Computed values

[r2SCAN meta-GGA] aluminum at the Σ5 (310)[001] symmetric tilt grain boundary in bcc tungsten, solute on the most highly compressed W site, 0.79 nm² of boundary per solute atom (remark: this method missed its lab check): ΔE_seg (bulk W substitutional reference, negative = exothermic segregation) = 0.14 eV